{"compound": "LiNb6Ir intermetallic", "space_group": "Pm-3, cubic", "system": "(312) surface plane", "method": "r2SCAN meta-GGA", "surface energy [J/m²]": 2.40}
{"compound": "La2IrTe", "space_group": "R-3m", "system": "(10-17) surface", "method": "r2SCAN meta-GGA", "surface energy [J/m²]": 0.69}
{"compound": "bismuth selenide (Bi2Se3)", "space_group": "Fddd, orthorhombic", "system": "(110) surface plane", "method": "r2SCAN+rVV10", "surface energy [J/m²]": 0.34}
{"compound": "HoScGa intermetallic", "space_group": "Pnma, orthorhombic", "system": "(210) surface plane", "method": "r2SCAN meta-GGA", "surface energy [J/m²]": 1.21}
{"compound": "In4GaN5", "space_group": "Cmc21", "system": "(510) surface", "method": "r2SCAN+rVV10", "surface energy [J/m²]": 1.70}
{"compound": "ScMgAl2 intermetallic", "space_group": "P3m1, trigonal", "system": "(11-22) surface plane", "method": "r2SCAN+rVV10", "surface energy [J/m²]": 1.27}
{"compound": "SiTe2O8", "space_group": "P-1, triclinic", "system": "(100) surface plane", "method": "r2SCAN meta-GGA", "surface energy [J/m²]": 1.00}
{"compound": "Zn4CoS5", "space_group": "I-4", "system": "(120) surface", "method": "r2SCAN meta-GGA", "surface energy [J/m²]": 0.61}
{"compound": "nickel niobium vanadium oxide (NiNbVO6)", "space_group": "C2/m, monoclinic", "system": "(021) surface plane", "method": "r2SCAN meta-GGA", "surface energy [J/m²]": 0.80}
{"compound": "CsMgZnBiSe", "space_group": "C2221, orthorhombic", "system": "(010) surface plane", "method": "r2SCAN meta-GGA", "surface energy [J/m²]": 0.23}
{"compound": "NF3", "space_group": "I-43d, cubic", "system": "(321) surface plane", "method": "r2SCAN+rVV10", "surface energy [J/m²]": 0.07}
{"compound": "Cs7Cu7O12(O2)2", "space_group": "C2/m", "system": "(11-2) surface", "method": "r2SCAN+U", "surface energy [J/m²]": 0.16}
{"compound": "CuPtO2", "space_group": "Pmna", "system": "(010) surface", "method": "r2SCAN+rVV10", "surface energy [J/m²]": 1.71}
{"compound": "In2TiSe5", "space_group": "P-1", "system": "(100) surface", "method": "r2SCAN+rVV10", "surface energy [J/m²]": 0.39}
{"compound": "C2H2B3N3", "space_group": "R3m, rhombohedral", "system": "(11-23) surface plane", "method": "r2SCAN+rVV10", "surface energy [J/m²]": 3.70}
{"compound": "LaSbSe", "space_group": "P4/nmm, tetragonal", "system": "(001) surface plane", "method": "r2SCAN+rVV10", "surface energy [J/m²]": 0.65}